CoPd₂Ni (space group Pmm2, no. 25), (110) facet, t_film = 6.4 Å; PBEsol; surface energy σ: 1.87 J/m²
In₂Al₃Sb₅ (space group R3m, no. 160); PBEsol; cell length a: 4.454 Å; length of lattice vector c: 54.55 Å
Nb₃Ga₂ (space group P4/mbm, no. 127), neutral Nb vacancy (V_Nb) (6-fold site), gallium-rich, 30 atoms/cell; r2SCAN; E_form: 2.72 eV
tetragonal LaOCl (space group P4/nmm, no. 129), (100) facet, t_film = 8.3 Å; PBE; calculated minimum direct band gap: 4.392 eV
WGeSi (space group Cmcm, no. 63), (010) facet, t_film = 16.1 Å; PBE; surface energy σ: 1.82 J/m²
La₄S₃OTe₂ (space group C222, no. 21); PBEsol; enthalpy of formation: -2.06 eV per atom
HfZr₃O₈ (space group Immm, no. 71), (010) facet, t_film = 3.5 Å; PBEsol; WF: 5.87 eV
CdI2-type FeBr2 (space group P-3m1), Sb substituting for Fe, 11.1% Sb; LDA; density of states N(E) averaged over approximately EF ± 0.4 eV: 0.641 states/eV per atom; spin polarization near EF: -99.77 %; total spin moment per cell: 31 μB; largest local spin magnetic moment μ_spin: 3.271 μB
Si7C3Ge4 (space group Imm2), Ga substituting for Si (site 6 of 7), 14.3% Ga; GFN1-xTB (tight binding); density of states N(E) averaged over approximately EF ± 0.4 eV: 0.153 states/eV per atom
Al₄N₃P (space group P3m1, no. 156), neutral Li in an interstitial position (Liᵢ), 32-atom cell, μi = μi(pure element); SCAN (remark: doubtful: it includes the strain energy of another functional's geometry); E_form: 1.39 eV
cubic Laves phase YRh₂, La at the Y position (La_Y), 25% La substitution; WC; density of states N(E) averaged over approximately EF ± 0.4 eV: 0.686 states/eV per atom
WIr₃O₈ (space group Immm, no. 71), Al at the Ir position (Al_Ir) (site 1 of 2), substituted fraction x = 1/6; PBE; density of states N(E) averaged over approximately EF ± 0.4 eV: 0.433 states/eV per atom
Hg₂ZnTe₃ (space group Cm, no. 8), Al at the Zn position (Al_Zn), substituted fraction x = 1/5; revPBE+D3; substitutional energy: 0.02 eV
VPtNi (space group Imm2, no. 44), (010) facet, t_film = 7.3 Å; PBE; surface energy σ: 2.68 J/m²
FeTaO₄ (space group P2₁/c, no. 14), neutral native O interstitial (Oᵢ), supercell of 36 atoms; WC; total spin moment per cell: 0.000 μB; largest local spin magnetic moment μ_spin: 3.859 μB
SnSb, film, in (100) orientation,, approximately 15 Å thick, with Pb on the outermost Sn sites; r²SCAN+SOC; calculated VBM–CBM gap: 0.00 eV
YCl (space group R-3m), sheet, 1 layer; PET-OMat-S (machine-learned potential) (remark: doubtful: it includes the strain energy of another functional's geometry); enthalpy of formation: -1.64 eV per atom
W₃Mo₅N₈ (space group Cm, no. 8); PBE; density of states N(E) averaged over approximately EF ± 0.4 eV: 0.401 states/eV per atom
quartz (SiO₂) (space group P3₁21, no. 152), (0001) facet, t_film = 16.4 Å; HSE06+D3(BJ); calculated VBM–CBM gap: 5.59 eV [measured: bulk SiO2 (quartz, P3121): band gap 9.0 eV (approximate)]
In₂GaP₃ (space group P3m1, no. 156), Cd at the In position (Cd_In) (site 2 of 2), substituted fraction x = 1/8; LDA; substitutional energy: 0.98 eV
Zr₂Ir (space group I4/mcm, no. 140), (101) facet, t_film = 10.6 Å; PET-MAD-S 1.6 (machine-learned potential); surface energy σ: 1.91 J/m²
Au₄Cu (space group R-3m, no. 166), (10-11) facet, t_film = 7.6 Å; PBE; surface energy σ: 0.91 J/m² [measured: Cu0.2Au0.8 (alloy): mean surface energy 1.14 J/m² (1123 K)]
skutterudite IrSb₃, Ru at the Ir position (Ru_Ir), substituted fraction x = 1/8; r2SCAN; cell length a: 9.328 Å; average distance from the dopant site to its 6 nearest neighbors: 2.611 Å; change in cell volume per atom: 0.006 %
SnGe₄ (space group C2/m, no. 12), neutral H in an interstitial position (Hᵢ), supercell of 30 atoms; r2SCAN (remark: doubtful); density of states N(E) averaged over approximately EF ± 0.4 eV: 0.128 states/eV per atom